First-principles data

harmonic transition-state theory on r²SCAN+rVV10//rev-vdW-DF2 predicts that the reaction cyclo[CH2CH2CH2CH2CH]* → cyclo[CH2CH2CH2CHCH]* + H* on Ir(100) (remark: the same calculation in rev-vdW-DF2 missed its lab check on barriers) has a 200 °C forward rate constant, log10(k/s⁻¹) of 11.5, a 300 °C forward rate constant, log10(k/s⁻¹) of 11.8, a 400 °C forward rate constant, log10(k/s⁻¹) of 11.9 and a log10 k<sub>b</sub> (s⁻¹ per site, unit coverages) at 300 °C of 4.2. harmonic transition-state theory on optB88-vdW//rev-vdW-DF2 predicts that the reaction Mo(PhMe)2* → Mo(cyclo[C(CH2)CHCHCHCHCH])(PhMe)* + H* on Mo(110) precovered with 9.1 CO per nm² (1.75 nm² cell) (remark: the same calculation in rev-vdW-DF2 missed its lab check on clean surfaces' barriers; may be too fast, as any rise to the separated fragments isn't counted) has a 200 °C forward rate constant, log10(k/s⁻¹) of 10.6, a 300 °C forward rate constant, log10(k/s⁻¹) of 11.1 and a 400 °C forward rate constant, log10(k/s⁻¹) of 11.4. harmonic transition-state theory on RPBE//rev-vdW-DF2 gives the reaction RhCp(CO)2* → Rh(cyclo[CCHCHCHCH])(CO)2* + H* on Rh(211) precovered with 7.9 O per nm² (simulation cell of 1.78 nm² in the surface plane) (remark: the layer rearranges into a higher form than its reference, and a lower one may exist; an adsorbate's ring lies on the surface, and has nearly left its metal; may be too fast, as any rise to the separated fragments isn't counted; the reactant is unbound in this method, so this means little) a 200 °C forward rate constant, log10(k/s⁻¹) of 3.2, a 300 °C forward rate constant, log10(k/s⁻¹) of 5.0 and a 400 °C forward rate constant, log10(k/s⁻¹) of 6.2.